Simulation summary

Within r2SCAN, H_O (one H on an O site) in amorphous In-Si-Zn oxide with In:Si:Zn = 3:1:2 (q = +1, H–In = 1.79 and 2.07 Å, nearest O at 2.55 Å from H) (remark: a learned potential made the glass; this method's wavenumbers just missed their lab check) is found to have a highest harmonic wavenumber of H of 1502 cm-1 and a Bader charge of H of -0.41 e.
Within r2SCAN, an O vacancy capturing one H in amorphous In-Mg-O (In:Mg = 5:1) (H bound to In/Mg at 1.79/2.03 Å, q = +1, no O closer to H than the one at 2.41 Å) (remark: a learned potential made the glass; this method's wavenumbers just missed their lab check) is found to have a highest harmonic wavenumber of H of 1635 cm-1 and a Bader charge of H of -0.50 e.